Simulation summary

## oxidative addition reaction Ir(CH$_2$CHCH$_2$)(CO)$_3$ + H$_2$O → IrH(CH$_2$CHCH$_2$)(OH)(CO)$_3$ in the gas phase
transition-state theory with Eckart tunneling on PW6B95-D3(BJ)//ωB97X-D3(BJ) results
remark: the same calculation in ωB97M-V missed its lab check on rates; may be far slower at low pressure
log10 k at 100 °C (high-pressure limit, k in cm³ molecule⁻¹ s⁻¹): -39.8
log10 k at 200 °C (high-pressure limit, k in cm³ molecule⁻¹ s⁻¹): -34.3
log10 k at 300 °C (high-pressure limit, k in cm³ molecule⁻¹ s⁻¹): -30.6
log10 k at 400 °C (high-pressure limit, k in cm³ molecule⁻¹ s⁻¹): -27.9

## SrPtGe (P213), r2SCAN structure
r²SCAN results
average Fermi velocity: 6.24 ×10⁵ m/s